AlHCl on the (111) surface of rhodium by rev-vdW-DF2 (remark: this method missed its lab check; a bond is so stretched that an adsorbate may be little more than its pieces; some starts fell apart, so it may be short-lived) → energy of formation from Al(s) and HCl(g) -3.38 eV
CH3CH2CHC adsorbed on Ni/Si-terminated NiSi(111) by optB88-vdW//rev-vdW-DF2 (remark: the same calculation in rev-vdW-DF2 missed its lab check) → reaction energy of formation from gaseous CH₄ and gaseous H₂ 2.93 eV